Simulation summary

Calculations on GeI3 (R-3) (on the lattice of SiI3) with revPBE0 yield a theoretical lowest direct band-gap energy E_dir of 3.692 eV.
Calculations on trigonal Mo6 Nb1 Ta1 Ti1 (P312) (-0.75% biaxial strain parallel to (0001)) with MACE-MPA-0 (machine-learned potential) yield a ΔE vs. the undeformed cell of 1.761 meV atom⁻¹ and a mean in-plane stress (negative in compression) of -2.315 GPa.
Calculations on tetragonal Ag1 As2 Sc3 Te2 (P-4m2) with r²SCAN yield a mean atomic volume of 29 Å³/atom.
With HSE, we obtain for orthorhombic Cd1 Cl1 Cs2 I3 (Immm) a theoretical lowest direct band-gap energy E_dir of 3.113 eV.